Calculated properties

## LaRhTe (P3m1)
r2SCAN meta-GGA results
electronic DOS at the Fermi energy normalised by its emptier-side mean: 0.17
average electronic DOS on the emptier side of EF: 0.47 per eV per atom

## Ta2Te3 (C2/m)
r2SCAN meta-GGA results
electronic DOS at the Fermi energy normalised by its emptier-side mean: 1.04
average electronic DOS on the emptier side of EF: 0.31 per eV per atom